Computed values

Within PBEsol, a (110)-oriented surface of tetragonal Na2HF in #123 (9.4 Å thick layer) is found to have an ionization potential of 4.4 eV.
A two-dimensional (2D) nanosheet of rhombohedral WSTe in #160 (1-layer-thick film) was studied in r2SCAN+rVV10 (remark: doubtful), where its ionization potential equals 6.0 eV.